First-principles data

Task: estimate the DD-PBE0 on HSE06 geometries result for Sn on Hf's site next to interstitial N in monoclinic HfO2 (space group P21/c) (charge 0, spin 1/2, about C1 symmetry, nucleus: Hf with 7 O at 2.10 to 2.26 Å and 1 N at 2.25 Å, 2.25 Å from the atom with the most spin) (remark: the isotropic part lacks core polarization).
Answer: ¹⁷⁷Hf isotropic hyperfine parameter a_iso -11.5 MHz and ¹⁷⁷Hf anisotropic hyperfine parameter b (A∥ = a + 2b) 1.83 MHz